{"compound": "TiN(100) (clean surface)", "system": "reaction [CH3O3S]* + MoCl5 → Cl* + [CH3O3S]MoCl4* at a full inhibitor layer of methanesulfonic acid (bound by MeSO3H → CH3SO3* + ½ H2; 5.6 per nm²), 1.78 nm² cell, gas at 10 Pa", "method": "transition-state theory on rev-vdW-DF2//r²SCAN+rVV10", "remark": "not checked against measurements; from a constrained structure, not a true saddle; with estimated vibrations", "log10 of the reaction probability per collision (400 °C)": -36.1}